- bare a-Al2O3, reaction Al* + BBr3(g) → [1 B in Al's place]* + AlBr3(g) at a top Al atom (originally bonded to 3 O), 1.11 nm² cell: rev-vdW-DF2//r2SCAN+rVV10 (remark: not checked against measurements; one patch of a glass that a learned potential made) reaction energy of the conversion -1.68 eV